First-principles data

## near-interface Ge vacancy in SiO$_2$/Si$_{0.5}$Ge$_{0.5}$(001) (Si$_{0.5}$Ge$_{0.5}$ pseudomorphic to Si), z = 6.2 Å into Si$_{0.5}$Ge$_{0.5}$, with z = 0 at interface 2, site surrounded by 2 Ge and 2 Si nearest neighbours
DFT-r2SCAN results
remark: one site in one model; shallow levels aren't counted
energetically favoured charge state with E$_F$ at the top of the Si$_{0.5}$Ge$_{0.5}$ valence band: -1 e
stable charge state at the CBM of Si$_{0.5}$Ge$_{0.5}$: -2 e

## AlN(0001) surface with NH$_2$ on 75 % of the outermost Al atoms and NH$_3$ on the remaining 25 %, recoil ejection of Al(NH3) from the surface, Al(NH$_3$) launched as a whole along the outward normal, its Al having 3 bonds to surface N and lying 2.54 Å below the outermost atom, 1.00 nm² surface cell, T = 0 K
DFT-r2SCAN results
⟨d(Al-N)⟩ to the surface before the kick: 1.87 Å
Al-N bond length within the group before the kick: 1.93 Å
⟨d(N-H)⟩ within the group before the kick: 1.04 Å
net Bader charge on the group before the kick: 2.34 e
net Bader charge of the kicked aluminum atom prior to recoil: 2.40 e
mean Bader charge ⟨q_N⟩ of its bonding partners before the recoil: -2.39 e

## indium gallium oxide (amorphous, 1 In per 2 Ga), O atom (neighbours Ga at 1.83 Å (which has 4 O), Ga at 1.86 Å (4 O), In at 2.17 Å (5 O); 2.64 Å from the defect) at an O vacancy (charge 0; the missing O was bonded to 2 In and 2 Ga; nearest metals Ga at 1.5 Å, In at 1.8 Å, In at 2.2 Å, Ga at 2.5 Å and Ga at 3.7 Å)
HSE06 ΔSCF on r2SCAN geometries results
remark: not checked against measurements; a learned potential made the glass
O 1s core-level binding energy shift relative to the O average in the defect-free film: 0.85 eV

## gaseous GaCl(NMe2)2, name: chlorobis(dimethylamido)gallium
binary-encounter-Bethe (BEB) theory on Hartree-Fock orbitals with an ωB97M-V threshold results
remark: this method missed its lab check
peak value of the total electron ionisation cross-section Q$_{ion}$: 20.8 Å²

## As vacancy with added Cl near the Al$_2$O$_3$/As-terminated In$_{0.5}$Ga$_{0.5}$As(001) interface, depth 1.1 Å in the In$_{0.5}$Ga$_{0.5}$As, upper As-terminated (001) face against Al$_2$O$_3$, interface 1
DFT-HSE06 results
remark: one site in one model; one charge is only metastable; the glass itself may hold the carrier; this method missed its lab check
E$_t$ − E$_v$ (+2/+1), In$_{0.5}$Ga$_{0.5}$As: 0.82 eV

## trigonal Ni$_2$Al$_3$ (#164), D5₁₃ structure, (10-11)[-12-10] shear, all other stress components relaxed
DFT-r2SCAN results
remark: the indices depend on the axes' setting, which may be turned 180° about c from the usual one
true stress in shear at 1.4% strain: 1.35 GPa
true stress in shear at 3.5% strain: 3.35 GPa
true stress in shear at 7% strain: 6.57 GPa
true stress in shear at 10.5% strain: 9.62 GPa
true stress in shear at 14% strain: 12.3 GPa
true stress in shear at 17.5% strain: 14.6 GPa

## CrF$_3$ (bulk) (R-3c), etch reaction CrF3(s) + 3 HCl(g) → CrCl3(g) + 3 HF(g)
RPBE//r2SCAN+rVV10 results
remark: only r2SCAN+rVV10 has a lab check's verdict
overall reaction energy per removed atom: 1.38 eV

## (101) face of α-cristobalite (SiO$_2$) bearing 4.9 single silanols (≡Si–OH) per square nanometre, reaction O-BEt2* + NH3 → O-BEt(NH2)* + C2H6 (co-reactant's ligand exchange; following O-H* + BEt3 → O-BEt2* + C2H6; the grafted B is bonded to one O of the surface), 1.63 nm² surface cell
r2SCAN+rVV10 results
slab HOMO energy vs. vacuum after reaction (any gas-phase product removed): -7.06 eV
lowest unoccupied energy level of the product slab with respect to vacuum, without any gaseous by-product: -1.23 eV
outward dipole moment change Δμ per cell after the reaction step, relative to the surface before it, excluding any gas-phase product: 0.25 e Å

## amorphous In-Ga-Zn oxide (In:Ga:Zn = 1:4:1), O atom (neighbours Ga at 1.83 Å (which has 5 O), Ga at 1.93 Å (6 O), Zn at 2.10 Å (4 O), Ga at 2.12 Å (5 O); 3.88 Å from the defect) at an O vacancy (charge +2; the missing O was bonded to 1 In, 1 Ga and 1 Zn; nearest metals Zn at 2.2 Å, In at 2.4 Å, Ga at 2.7 Å, Ga at 3.2 Å and Ga at 3.8 Å)
LAK on r2SCAN geometries results
remark: such values missed their lab check; a learned potential made the glass; the sign means little, as η is near 1
NQCC C_Q for ¹⁷O: -3.19 MHz
η (EFG): 0.92

## wurtzite GaN (P63mc), interstitial Fe, charge +3, 5 unpaired electrons, no free-carrier scattering, averaged over directions
r2SCAN + T-matrix and Boltzmann transport results
remark: this method missed its lab check on dopants that give free carriers; the defect's scattering is probably a little low; leaves out scattering by the defect's spin or reorientation
defect density required to reduce the lattice thermal conductivity by 10% at 300 K: 3.6e+18 per cm³
defect density required to reduce the lattice thermal conductivity by 50% at 300 K: 5.6e+19 per cm³

## intermediate in the aqueous oxidation of the Si-Si bond of SiF-Si at a corner of a ten-atom cage cut from silicon and capped with H, as on a (111) face (a cluster model of silicon) by ClO⁻, 3 further explicit waters, etchant at 1 mol/L, multistep oxidation; at this point: adduct
ωB97M-V/SMD//B3LYP-D4 results
Wiberg bond order between the central Si and the leaving Si: 0.86
central Si atomic charge (IAO): 0.79 e
IAO-derived partial atomic charge on the Si being displaced: 0.16 e
Wiberg bond order of the new Si–O bond: 0.43

## surface reaction MoF$_6$_ad → MoF$_5$_ad + F_ad on Si-terminated Mo$_3$Si(110) in the presence of 5.2 coadsorbed I per nm², 1.35 nm² surface supercell
RPBE//rev-vdW-DF2 results
forward activation barrier from the adsorbed reactant: 0.21 eV